Computed values

We ran RPBE on rescaled r²SCAN geometries on cleavage through a sheet of Te on Ir sites in the (111) plane of iridium (space group Fm-3m, no. 225) (tellurium sheet concentration 3.91/nm², equivalent to 1 in every 4 primitive planar cells, neutral supercell, split at an interlayer distance of 2.22 Å) (remark: not checked against measurements) and found that its change in the work of rigid separation from the pure host value, per tellurium atom is -1.92 eV, its rigid-block cohesive strength estimated at the separation of maximum traction in r2SCAN is 26.5 GPa and its relative change in maximum cleavage stress with respect to the pristine crystal, estimated at the separation where the r²SCAN traction peaks is -28.8 %.